- Ti (space group No. 194), freestanding [0001]-oriented nanowire, 0.44 nm in diameter,, 4 atoms per repeat: DFT (r2SCAN) (remark: magnetic here, unlike the bulk, perhaps spuriously) average bond length change upon relaxation from the ideal cut -7.8 %, maximum internuclear distance across the wire 2.5 Å